[DFT (PBEsol)] wurtzite AlAs, on the lattice of GaAs: bulk elastic modulus = 75 GPa; vs lab value: unstrained AlAs (F-43m): bulk modulus = 78.1 GPa
[optB88-vdW] Cu3Au-type Pt3Sc: bulk elastic modulus = 202 GPa
[DFT (PBE)] perovskite-type Mn4C (Pm-3m), on the lattice of Mn4N (remark: doubtful): bulk elastic modulus = 228 GPa
[PET-OMat-S (machine-learned potential)] LaCoCuSi2 (I-4m2): bulk elastic modulus = 111 GPa
[r2SCAN meta-GGA] tetragonal In4ThC4 (#87): bulk elastic modulus = 126 GPa
[rVV10] trigonal BiTe (#164): bulk elastic modulus = 35 GPa
[WC] L12 PdNi3: bulk elastic modulus = 230 GPa
[PET-OMat-S (machine-learned potential)] monoclinic GeTi3O8 (#5): bulk elastic modulus = 92 GPa
[MACE-MPA-0 (machine-learned potential)] B2 MnNi, on the lattice of NiGa: bulk elastic modulus = 169 GPa
[MACE-MPA-0+D3(BJ) (machine-learned potential)] MgCd2ZnSe4 (P3m1): bulk elastic modulus = 48 GPa
[SevenNet-l3i5 (machine-learned potential)] tetragonal GaSc2YN4 (#139), on the lattice of YSc2InN4: bulk elastic modulus = 145 GPa
[SevenNet-l3i5 (machine-learned potential)] RuCo (Cmmm) (remark: doubtful: it relaxed to a cell whose proportions differ from the given one's by over 8%): bulk elastic modulus = 249 GPa